| Crystal | Symmetry | System | Functional | Result |
|---|---|---|---|---|
| cubic aluminum | Fm-3m | Mo_Al + O_i defect complex, 108-site supercell, pair separation 4.31 Å, 1 common host neighbor, O coordinated by 4 Al | r²SCAN | shortest O-Al distance 1.86 Å |
| O at the asymmetric 35.4° grain boundary (1 -4 1)/(-11 -4 5) (Σ27) in L12 Al3Sc | - | lowest-energy structure located, 1.88 solutes per nm² | r²SCAN | shortest O-Al distance 1.76 Å; mean Voronoi volume of the O solute atoms 12.4 Å³ |
| Mo3Al | Pm-3n | interstitial O, another low site, O next to 1 Al and 2 Mo, 1.41 Å from the nearest ideal Al site | r²SCAN | shortest O-Al distance 1.74 Å; shortest O-Mo distance 1.98 Å |
| cubic ruthenium aluminide | Pm-3m | migration of the oxygen interstitial, rate-limiting transition state for 3D diffusion, O with 3 Al and 2 Ru neighbors | r²SCAN | shortest O-Al distance 1.81 Å; shortest O-Ru distance 2.02 Å; distance of O from the nearest ideal Ru site 1.56 Å; length of O's hop 2.11 Å |
| tetragonal titanium trialuminide | I4/mmm | bound O–vacancy pair, with the vacancy on the Ti site,, O adjacent to 3 Al and 1 Ti | r²SCAN | shortest O-Al distance 1.82 Å; shortest O-Ti distance 2.22 Å; distance of O from the nearest ideal Al site (an occupied one) 1.59 Å; distance of O from the nearest vacated Ti site 1.8 Å |
| cubic platinum dialuminide | Fm-3m | bound O–vacancy pair, with the vacancy on the Pt site,, O in 3-fold Al coordination | r²SCAN | shortest O-Al distance 1.86 Å; distance of O from the nearest ideal Pt site (a vacated one) 1.08 Å |
| interstitial O at the Σ3 (112)[1-10] symmetric tilt grain boundary in CsCl-type NiAl | - | 4.98 solute atoms per nm² | r²SCAN | shortest O-Al distance 1.78 Å; shortest O-Ni distance 1.92 Å; Bader charge of the O solute -1.74 e; expansion normal to the boundary, relative to the clean one 0.38 Å |
| tetragonal Ru2Al3 | I4/mmm | migration of the oxygen interstitial, highest-energy transition state of (001) in-plane migration, O with 4 Al and 2 Ru neighbors | r²SCAN | shortest O-Al distance 1.82 Å; shortest O-Ru distance 2.19 Å; distance of O from the nearest ideal Al site 1.56 Å; length of O's hop 2.08 Å |